DFT results

Compound & Symmetry & Theory & Remark & Result \\
\hline
CuAlSTe & Cc & DFT (PBEsol) & - & mean electronic relative permittivity 8.844; long-wavelength refractive index (mean over directions) 2.974 \\
Cu$_2$SiSe$_3$ & Imm2 & DFT-LDA & - & density of states within about 0.2 eV of the Fermi level 0.103 states/eV per atom \\
LuInF$_4$ & C2/c & r²SCAN+SOC & doubtful: it includes the strain energy of another functional's geometry & formation energy -3.5 eV per atom \\
FeCoGa$_2$ & C2/m & r2SCAN meta-GGA & doubtful & lattice constant a 5.766 Å; lattice constant c 2.917 Å; density 8.701 g/cm³; mean distance to the nearest neighbour 2.507 Å; mean distance from Fe to its 8 nearest neighbours 2.507 Å \\